r2SCAN+rVV10 predicts that Tl2CaSnTe4 in I-42m has a theoretical density of 6.66 g/cm³, an E_compound − E_competing phases of 44 meV per atom and an E_coh of 3.22 eV/atom. r2SCAN+U gives MnFe2F6 in P42/mnm a formation energy per atom of -2.67 eV/atom.